Computed values

LAK on r2SCAN geometries run on amorphous Ga-Zn oxide (Ga:Zn = 1:5), H atom (neighbours Zn at 1.66 Å (which has 3 O), Zn at 1.74 Å (3 O), Zn at 2.12 Å (3 O); nearest O at 2.80 and 2.83 Å) at an O vacancy holding one H (charge +1; as H on metal; the missing O was bonded to 1 Ga and 3 Zn; nearest metals Zn at 1.5 Å, Zn at 2.1 Å, Zn at 2.1 Å, Ga at 2.4 Å and Zn at 3.4 Å) (remark: such values missed their lab check, which had only other elements; a learned potential made the glass; the sign means little, as η is near 1) finished: ²H NMR quadrupolar coupling parameter C_Q = -0.046 MHz, quadrupolar asymmetry parameter ηQ = 0.93